First-principles data

derived from displacements and Berry phases for the dielectric response (r2SCAN+U) predicts that MgMnTi2O6 (R3) has a mean wavenumber of the polar vibrational modes of 304 cm-1.
derived from displacements and Berry phases for the dielectric response (r2SCAN+U) gives Ca2NiWO6 (P21/c) a mean wavenumber of the polar vibrational modes of 259 cm-1.